{"compound": "tetragonal Pt2Si", "method": "GGA-PBEsol", "bulk modulus B [GPa]": 231}
{"compound": "TaNb4Ga3", "space_group": "I4/mcm", "method": "r²SCAN", "bulk modulus B [GPa]": 179}
{"compound": "Y3SnN2", "space_group": "P6_3/mmc", "method": "r2SCAN+rVV10", "bulk modulus B [GPa]": 119}
{"compound": "Sc16HfCo24Ir7", "space_group": "C2/m", "method": "r²SCAN", "bulk modulus B [GPa]": 153}
{"compound": "TaNb2Au", "space_group": "Cmmm", "method": "r²SCAN", "bulk modulus B [GPa]": 187}
{"compound": "Cu3AsSe4", "space_group": "Pmn21", "method": "r²SCAN", "bulk modulus B [GPa]": 68}
{"compound": "Ga2TeSe2", "space_group": "Cc", "method": "r2SCAN+rVV10", "bulk modulus B [GPa]": 35}
{"compound": "Y2NiIn2Sn4", "space_group": "Cmmm", "method": "r2SCAN+rVV10", "bulk modulus B [GPa]": 70}
{"compound": "Y2Cu2Pb", "space_group": "P4/mbm", "method": "r²SCAN", "bulk modulus B [GPa]": 75}
{"compound": "Ba3TiIrO7", "space_group": "Cmcm", "method": "r²SCAN", "bulk modulus B [GPa]": 134}
{"compound": "BaSrNb2O6", "space_group": "Fm-3m", "method": "r²SCAN", "bulk modulus B [GPa]": 188}
{"compound": "Cu2SiTe2Se", "space_group": "Cmc2_1", "method": "r2SCAN+rVV10", "bulk modulus B [GPa]": 65}